Simulation summary

At the PBE level, Ga2TeS (R-3m) shows an average DOS within approximately ±0.2 eV of the Fermi level of 0.463 states/eV per atom and a mean carrier speed at the Fermi energy of 7.755 10⁵ m/s.